Calculated properties

We ran r2SCAN+rVV10 on an R-type H-WTe₂ homobilayer undergoing interlayer translation from AbA BcB to AbA CaC registry (stacking sequence read from the bottom up, capital letters denote anions) (remark: not checked against measurements) and found that its 2D elastic stiffness c11 (single layer) is 98.0 N/m and its 2D elastic stiffness c12 (single layer) is 16.8 N/m.